First-principles data

formula & symmetry & case & theory & remark & result & experimental value \\
\hline
cubic TlPdF$_{3}$ & Pm$\bar{3}$m & - & r²SCAN & - & cell parameter a 4.273 angstrom & a = 4.3 Å (perovskite) \\
full-Heusler ScPd$_{2}$Sn & - & W substitutional on Sc, substitution level 1/8 & AM05 & - & N(E) within ~0.4 eV of E$_{F}$ 0.474 states/eV per atom & - \\
stannite Cu2ZnGeS4 & - & Se_Cu, 1 in every 8 substituted & r²SCAN & - & cell parameter a 5.302 angstrom; c lattice constant 10.83 angstrom; doped-site bond distance d$_{avg}$, averaged over the 4 nearest neighbours 2.641 angstrom; ΔV$_{atom}$/V$_{atom}$ 2.674 % & - \\
monoclinic LuO$_{2}$ & C2/m & Ca substitutional on Lu, substitution level 1/8 & HSE06 & doubtful: it includes the strain energy of another functional's geometry & substitution energy E$_{sub}$ 4.37 eV & - \\